| crystal | symmetry | case | method | isomer shift against CaSnO3 or SnO2 (Sn) [mm/s] | quadrupole splitting (Sn) [mm/s] | field gradient Vzz (Sn) [×10²¹ V/m²] | field gradient's asymmetry (Sn) |
|---|---|---|---|---|---|---|---|
| Ni6GaSn | P-6m2 | 119Sn Mössbauer spectrum | DFT (r2SCAN) | 1.30 | 0.09 | -1.10 | 0.42 |
| LaNiSn | Pnma | 119Sn Mössbauer spectrum | DFT (r2SCAN) | 1.77 | 0.28 | 2.95 | 0.99 |
| Sc<sub>2</sub>Ni<sub>2</sub>Sn | No. 127 | 119Sn Mössbauer effect | DFT (r2SCAN) | 1.64 | -1.13 | 13.6 | 0.00 |
| ScCoSn | Cmcm | 119Sn Mössbauer spectrum | DFT (r2SCAN) | 1.63 | -0.97 | 10.3 | 0.91 |
| BaAg<sub>2</sub>SnTe<sub>3</sub>Se | No. 1 | 119Sn Mössbauer effect | r2SCAN+rVV10 | 1.84 | -0.19 | 2.10 | 0.69 |
| Ti2ZnSn | I4/mmm | 119Sn Mössbauer spectrum | DFT (r2SCAN) | 1.57 | 1.05 | -12.7 | 0.00 |
| Fe<sub>2</sub>HfSn | No. 225 | 119Sn Mössbauer effect | DFT (r2SCAN) | 1.21 | -0.04 | 0.44 | 0.00 |
| Sc4Rh7Sn6 | Im-3m | 119Sn Mössbauer spectrum | DFT (r2SCAN) | 1.61 | -0.04 | 0.48 | 0.00 |